Calculated properties

We ran an optimally tuned hybrid (PBE-based) on ferroelectric LiTaO3 in R3c and found that its SR exact-exchange weight from optimal tuning is 25.7 % and its spread Ω of the Wannier function used in the optimal tuning is 1.06 Å². We ran an optimally tuned hybrid (PBE-based) on ZnLaPO in P4/nmm and found that its SR exact-exchange weight from optimal tuning is 20.2 % and its spread Ω of the Wannier function used in the optimal tuning is 3.59 Å². When ilmenite silver antimonate is calculated with an optimally tuned hybrid (PBE-based), the SR exact-exchange weight from optimal tuning is 42.5 % and the spread Ω of the Wannier function used in the optimal tuning is 0.73 Å². When MgRb3H5 in I4/mcm is calculated with an optimally tuned hybrid (PBE-based), the SR exact-exchange weight from optimal tuning is 43.9 % and the spread Ω of the Wannier function used in the optimal tuning is 2.08 Å². When Ag2Na5Cl7 in I4/mmm is calculated with an optimally tuned hybrid (PBE-based), the SR exact-exchange weight from optimal tuning is 39.3 % and the spread Ω of the Wannier function used in the optimal tuning is 0.75 Å². We ran an optimally tuned hybrid (PBE-based) on BIBO (BiBO) and found that its SR exact-exchange weight from optimal tuning is 36.6 % and its spread Ω of the Wannier function used in the optimal tuning is 0.86 Å². We ran an optimally tuned hybrid (PBE-based) on MgLi2SiSe4 in I-4 and found that its SR exact-exchange weight from optimal tuning is 40.3 % and its spread Ω of the Wannier function used in the optimal tuning is 2.17 Å². We ran an optimally tuned hybrid (PBE-based) on Ag2SrSiS4 in I222 and found that its SR exact-exchange weight from optimal tuning is 30.0 % and its spread Ω of the Wannier function used in the optimal tuning is 2.10 Å². When Ca2SrLi2O4 in R-3m is calculated with an optimally tuned hybrid (PBE-based), the SR exact-exchange weight from optimal tuning is 27.3 % and the spread Ω of the Wannier function used in the optimal tuning is 1.26 Å². When t-zirconium dioxide is calculated with an optimally tuned hybrid (PBE-based), the SR exact-exchange weight from optimal tuning is 24.2 % and the spread Ω of the Wannier function used in the optimal tuning is 1.19 Å². When Th2K5F13 in Amm2 is calculated with an optimally tuned hybrid (PBE-based), the SR exact-exchange weight from optimal tuning is 46.5 % and the spread Ω of the Wannier function used in the optimal tuning is 0.95 Å². When Rb3KAs2O5 in Cm is calculated with an optimally tuned hybrid (PBE-based), the SR exact-exchange weight from optimal tuning is 26.4 % and the spread Ω of the Wannier function used in the optimal tuning is 1.71 Å². We ran an optimally tuned hybrid (PBE-based) on RbAg2PS4 in I-42m and found that its SR exact-exchange weight from optimal tuning is 30.1 % and its spread Ω of the Wannier function used in the optimal tuning is 3.12 Å². When Ba2NaIO6 in Fm-3m is calculated with an optimally tuned hybrid (PBE-based), the SR exact-exchange weight from optimal tuning is 26.4 % and the spread Ω of the Wannier function used in the optimal tuning is 1.58 Å². When vacancy-ordered double perovskite rubidium hexachloropalladate is calculated with an optimally tuned hybrid (PBE-based), the SR exact-exchange weight from optimal tuning is 36.5 % and the spread Ω of the Wannier function used in the optimal tuning is 2.95 Å². When rubidium monoxide in P-6 is calculated with an optimally tuned hybrid (PBE-based), the SR exact-exchange weight from optimal tuning is 22.7 % and the spread Ω of the Wannier function used in the optimal tuning is 1.66 Å². We ran an optimally tuned hybrid (PBE-based) on NbLiN2 in R-3m and found that its SR exact-exchange weight from optimal tuning is 11.8 % and its spread Ω of the Wannier function used in the optimal tuning is 1.96 Å². When vacancy-ordered double perovskite cesium tin(IV) bromide in Fm-3m is calculated with an optimally tuned hybrid (PBE-based), the SR exact-exchange weight from optimal tuning is 38.3 % and the spread Ω of the Wannier function used in the optimal tuning is 9.05 Å². When MgIn2S4 in I-4 is calculated with an optimally tuned hybrid (PBE-based), the SR exact-exchange weight from optimal tuning is 31.4 % and the spread Ω of the Wannier function used in the optimal tuning is 1.93 Å². When Li6MgHfO6 in R3 is calculated with an optimally tuned hybrid (PBE-based), the SR exact-exchange weight from optimal tuning is 31.9 % and the spread Ω of the Wannier function used in the optimal tuning is 0.97 Å². We ran an optimally tuned hybrid (PBE-based) on Sr2PO3F3 in Cc and found that its SR exact-exchange weight from optimal tuning is 36.5 % and its spread Ω of the Wannier function used in the optimal tuning is 1.52 Å². We ran an optimally tuned hybrid (PBE-based) on Rb2CuSbBr6 in Fm-3m and found that its SR exact-exchange weight from optimal tuning is 41.8 % and its spread Ω of the Wannier function used in the optimal tuning is 1.82 Å². When cesium hexafluorophosphate in Pa-3 is calculated with an optimally tuned hybrid (PBE-based), the SR exact-exchange weight from optimal tuning is 54.1 % and the spread Ω of the Wannier function used in the optimal tuning is 3.04 Å². We ran an optimally tuned hybrid (PBE-based) on arsenic dioxide in Pnma and found that its SR exact-exchange weight from optimal tuning is 28.2 % and its spread Ω of the Wannier function used in the optimal tuning is 1.16 Å². When orthorhombic caesium molybdate is calculated with an optimally tuned hybrid (PBE-based), the SR exact-exchange weight from optimal tuning is 27.9 % and the spread Ω of the Wannier function used in the optimal tuning is 3.47 Å². When HgSrF4 in I41/amd is calculated with an optimally tuned hybrid (PBE-based), the SR exact-exchange weight from optimal tuning is 38.7 % and the spread Ω of the Wannier function used in the optimal tuning is 0.74 Å². When scheelite-type sodium bismuth tungstate in I-4 is calculated with an optimally tuned hybrid (PBE-based), the SR exact-exchange weight from optimal tuning is 22.7 % and the spread Ω of the Wannier function used in the optimal tuning is 1.11 Å². When AuCsTe in Pmma is calculated with an optimally tuned hybrid (PBE-based), the SR exact-exchange weight from optimal tuning is 35.3 % and the spread Ω of the Wannier function used in the optimal tuning is 3.40 Å². When Ag2Te4IBr in C2 is calculated with an optimally tuned hybrid (PBE-based), the SR exact-exchange weight from optimal tuning is 38.1 % and the spread Ω of the Wannier function used in the optimal tuning is 2.48 Å². We ran an optimally tuned hybrid (PBE-based) on Be2H3NBr2 in C2 and found that its SR exact-exchange weight from optimal tuning is 47.9 % and its spread Ω of the Wannier function used in the optimal tuning is 1.66 Å². We ran an optimally tuned hybrid (PBE-based) on B2 thallium(I) chloride and found that its SR exact-exchange weight from optimal tuning is 35.9 % and its spread Ω of the Wannier function used in the optimal tuning is 1.99 Å². When tetragonal AuCsBr3 perovskite is calculated with an optimally tuned hybrid (PBE-based), the SR exact-exchange weight from optimal tuning is 44.3 % and the spread Ω of the Wannier function used in the optimal tuning is 2.29 Å².